Calculated properties

Within PET-MAD-S 1.6 (machine-learned potential), Cs$_{2}$CuBiCl$_{6}$ in P4/mmm, #123 is found to have an elastic constant C44 of 11.63 GPa. Ca3TiCBi2 in P-6m2 was studied in SevenNet-l3i5 (machine-learned potential), where its elastic constant C44 equals 21.84 GPa and its highest zone-centre vibration of the computed cell equals 400.6 cm⁻¹.